a learned potential (on structures that it relaxed and DFT didn't) run on cubic tripotassium antimonide in #225, ion: K, by: vacancy, directions: 1 finished: MLIP migration energy for vacancy-mediated K diffusion along the most favorable pathway = 0.13 eV